DFT results

Ti2SnPtSe8 in C2/m
functional: rVV10
volume: 24 Å³ per atom

TiTl3OF5 in P1, niobium substituting for titanium, on 1 of 4 sublattice sites
functional: r²SCAN
total spin magnetic moment of the cell: 1 μB

Bi6Se4S2Te3 in Cm
functional: rev-vdW-DF2
reciprocal of the direction-averaged inverse hole effective mass: 0.371 m0
energy of mixing ΔE_mix (reference states: Bi2Se2Te and Bi2S2Te, both in space group R3m): 3.882 meV per atom

intermetallic Pt2Ni2Cu2Al9 in P-3m1, zinc substituting for aluminum (next to 6 Ni), on 1 of 27 sublattice sites
functional: SevenNet-0 (machine-learned potential)
substitution energy E_sub: 0.8 eV

Al4Ga4N5As3 in Cm, neutral gallium-on-arsenic antisite defect (next to 4 Ga), 32-atom cell, chemical potentials of the pure elements
functional: TM
remark: doubtful: it includes the strain energy of another functional's geometry
formation energy: 0.9 eV

magnesium rhodium antimonide MgRhSb in F-43m, tin substituting for magnesium, on 1 of 8 sublattice sites
functional: r2SCAN+D3(BJ)
D(E) averaged from about 0.4 eV below to about 0.4 eV above E_F: 0.526 states/eV per atom

B3Si in Imma, Cl substituting for B (site 2 of 4), 1 in 48
functional: HSE06
substitution energy E_sub: 6.3 eV

FeCo5Al6 in Cmmm, neutral Al-on-Co antisite (site 3 of 3), 36-atom cell
functional: HSE06
D(E) averaged from about 0.4 eV below to about 0.4 eV above E_F: 0.167 states/eV per atom